DFT results

Q: What does DFT-r2SCAN give for a neutral La vacancy (next to 2 Al, 6 Ga and 4 La) in La3Ga3Al (P-1) (28-atom cell)?
A: The average outward breathing displacement of the defect's nearest neighbours is 0.015 Å and the largest displacement of a host atom is 0.266 Å.

Task: estimate the DFT-r2SCAN result for Ge substituting for O (2-fold site) in ZnMoO4 (P2/c) (12.5% Ge).
Answer: net spin magnetisation per cell 2 μ_B